## tetragonal Ta$_{2}$PtBe$_{2}$ (P4/mbm, tetragonal), (001) facet
DFT-r2SCAN results
surface formation energy: 3.14 J/m2

## hexagonal Sc$_{3}$Zr$_{2}$Sb$_{3}$ (P6$_{3}$/mcm, hexagonal), (11$\bar{2}$2) facet
r2SCAN+rVV10 results
surface formation energy: 1.43 J/m2